carbon dioxide (P42/mnm, no. 136), started as P42/mnm; HSE06 hybrid DFT; calculated energy gap: 8.43 eV
Ag3Pt (P63/mmc, no. 194), started as P63/mmc; HSE06 hybrid DFT; calculated energy gap: 0.00 eV
AlCoRu2 (P4/mmm, no. 123); rSCAN; calculated energy gap: 0.00 eV
InNi8CuSn2 (P3m1), on the lattice of PdNi8CuSn2; HSE06 hybrid DFT; calculated energy gap: 0.00 eV
Ni4Au3In3 (P2/m); BLYP; calculated energy gap: 0.00 eV
Sc3CoAg2 (Cmmm), +1.2% biaxial strain in the (001) plane; r2SCAN meta-GGA; calculated energy gap: 0.00 eV
Al8Cu3IrRu4 (Amm2, no. 38); DFT (PBEsol); calculated energy gap: 0.00 eV
BeSnMg2Se4 (C2/m, no. 12); HSE06 hybrid DFT; calculated energy gap: 0.66 eV